With r2SCAN with HSE06 band edges, we obtain for N on O's site in ZnGaON (Pca21) an unpaired electron count at charge 0 of 1 and an unpaired electron count at charge -1 of 0.00.

Calculations on As vacancy in BaZnAsF (P4/nmm) with r2SCAN with HSE06 band edges yield an unpaired electron count at charge +1 of 0.00 and an unpaired electron count at charge 0 of 1.